First-principles data

compound & symmetry & system & functional & result \\
\hline
CoNi2Zn & I4/mmm & (100) surface, 7.1 Å film & SOGGA & electronic density of states near the Fermi level (within about 0.2 eV) 1.250 states/eV per atom; maximum site-projected spin moment 1.907 μ_B \\
Ti$_2$In intermetallic & Cmcm, no. 63 & (001) surface plane, 12.0 Å slab & r²SCAN & electronic density of states near the Fermi level (within about 0.2 eV) 1.349 states/eV per atom \\
MoAl intermetallic & - & (100) film, t ≈ 8 Å, outermost Al atoms replaced with Pt & GGA-PBEsol & electronic density of states near the Fermi level (within about 0.2 eV) 0.555 states/eV per atom \\
yttrium niobium boride (YNb$_2$B$_6$) & P6/mmm, no. 191 & (10-10) surface plane, 14.1 Å slab & r²SCAN & electronic density of states near the Fermi level (within about 0.2 eV) 0.224 states/eV per atom \\
MoRu4Co & P-6m2 & (11-20) surface, 8.1 Å film & GGA-PBEsol & electronic density of states near the Fermi level (within about 0.2 eV) 1.290 states/eV per atom; spin polarization around the Fermi energy -6.80 %; maximum site-projected spin moment 1.668 μ_B \\
SrMgPdAg intermetallic & R3m, no. 160 & - & r2SCAN-L & electronic density of states near the Fermi level (within about 0.2 eV) 0.394 states/eV per atom; average Fermi velocity 7.120 10⁵ m/s \\
IrRhAl$_2$ intermetallic & Fm-3m, no. 225 & (110) surface plane, 10.5 Å slab & DFT-LDA & electronic density of states near the Fermi level (within about 0.2 eV) 0.407 states/eV per atom \\
Ca3ZnAl3Ge2 & P-62m & (10-10) surface, 12.1 Å film & HSE & electronic density of states near the Fermi level (within about 0.2 eV) 0.183 states/eV per atom \\